Calculations on a 2D form of AlBAs$_2$ (same cell size and shape as AlBP$_2$) with GGA-PBEsol yield an EA of 3.53 eV. Calculations on a 2D form of molybdenum disulfide (uniaxial ε = +2% along the shortest lattice translation) with PBE+SOC yield an EA of 4.43 eV. Calculations on a 2D form of ordered Mo$_{0.25}$W$_{0.75}$Se$_{1.5}$Te$_{0.5}$ (uniaxial strain of +2% in the sheet plane, transverse to the shortest primitive vector, no Poisson relaxation) with r2SCAN meta-GGA (remark: doubtful) yield an EA of 3.51 eV. With HSE06 hybrid DFT, we obtain for a 2D form of SnCdSSe (strained +1.6% along both in-plane axes) (remark: doubtful) an EA of 3.40 eV. Calculations on a 2D form of arsenic trisulfide (uniaxial strain ε$_{yy}$ = +2%, y in-plane and ⊥ shortest lattice vector) with GGA-PBEsol yield an EA of 3.44 eV. With GGA-PBE, we obtain for a 2D form of ordered W$_{0.5}$Mo$_{0.5}$Se$_2$ an EA of 3.75 eV. Calculations on a 2D form of ordered MoS$_{1.5}$Se$_{0.5}$ with DFT-LDA (remark: doubtful) yield an EA of 4.54 eV. With PBE+rVV10L, we obtain for a 2D form of ordered GeTe$_{0.75}$S$_{0.25}$ (strained +2.4% along both in-plane axes) an EA of 3.58 eV. Calculations on a 2D form of TiSTe (same cell size and shape as HfSTe) with HSE06 hybrid DFT (remark: doubtful: the step to a band edge, which was taken from another method's bands, may not hold here) yield an EA of 5.01 eV. Calculations on a 2D form of bismuth oxybromide with HSE06 hybrid DFT yield an EA of 4.50 eV. With rSCAN, we obtain for a 2D form of Pt$_3$TeS$_2$Se$_3$ (strained -2% along both in-plane axes) an EA of 4.35 eV. Calculations on a sheet of In5GaSe6 with TPSS (remark: doubtful) yield an EA of 4.41 eV. Calculations on a sheet of WSSe (+3% uniaxial strain in its plane, at right angles to a shortest lattice vector, other dimensions held) with GGA-PBEsol yield an EA of 3.89 eV. With HSE06 hybrid DFT, we obtain for a 2D form of ordered Hf$_{0.5}$Zr$_{0.5}$TeSe (strained +1.6% along both in-plane axes) an EA of 4.73 eV. With DFT-LDA, we obtain for a 2D form of germanium selenide (strained +2.25% along both in-plane axes) an EA of 4.68 eV. With revPBE+D3(BJ), we obtain for a 2D form of LaOBiS$_2$ an EA of 4.21 eV. Calculations on a 2D form of chromium sulfide bromide (uniaxial strain of +2.4% in the sheet plane, transverse to the shortest primitive vector, no Poisson relaxation) with r2SCAN meta-GGA yield an EA of 5.72 eV. With GGA-PBE, we obtain for a sheet of BiInSb4Te9 (-0.8% biaxial strain in its plane) (remark: doubtful) an EA of 4.28 eV. Calculations on a 2D form of ordered Sn$_{0.25}$Ge$_{0.75}$Se (strained +0.8% along both in-plane axes) with GGA-PBE (remark: doubtful) yield an EA of 3.32 eV. Calculations on a 2D form of ordered SnS$_{0.5}$Se$_{1.5}$ with HSE06 hybrid DFT (remark: doubtful: the cells may differ in a second way, such as a distortion that only some of them made, so their differences needn't come from the stated change) yield an EA of 5.19 eV. With GGA-PBE, we obtain for a sheet of Pt3TeSSe4 (-0.8% uniaxial strain along a shortest lattice vector) (remark: doubtful) an EA of 4.60 eV. With GGA-PBE, we obtain for a sheet of CaH4MgO4 (on the lattice of CaH4CdO4) an EA of 1.36 eV. With PW91, we obtain for a 2D form of tin selenide (remark: doubtful: the cell's symmetry or starting geometry may have kept it from a lower structure) an EA of 3.52 eV. Calculations on a 2D form of antimony trisulfide (strained +1% along both in-plane axes) with GGA-PBE yield an EA of 4.82 eV. With GGA-PBEsol, we obtain for a sheet of Sb3GaSe2Te4 an EA of 4.39 eV. With vdW-DF, we obtain for a sheet of Mg2GeSe6S (remark: doubtful) an EA of 4.63 eV. Calculations on a 2D form of ScSbSe$_2$Te with revPBE (remark: doubtful) yield an EA of 4.07 eV. Calculations on a 2D form of sodium tetraiodoaluminate with GGA-PBE yield an EA of 4.16 eV. Calculations on a 2D form of ZrSn$_3$S$_8$ with GGA-PBEsol yield an EA of 5.91 eV. With SCAN, we obtain for a 2D form of HfSn$_2$S$_5$Se (strained +1.5% along both in-plane axes) (remark: doubtful) an EA of 5.71 eV. With GGA-PBEsol, we obtain for a sheet of GeSSe (+0.8% biaxial strain in its plane) (remark: doubtful) an EA of 5.58 eV. Calculations on a 2D form of hafnium disulfide with GGA-PBE yield an EA of 5.09 eV.